DFT results

| formula | space group | functional | average volume per atom [Å3/atom] |
|---|---|---|---|
| Ba5IrO8 | No. 2 | r2SCAN meta-GGA | 18.6 |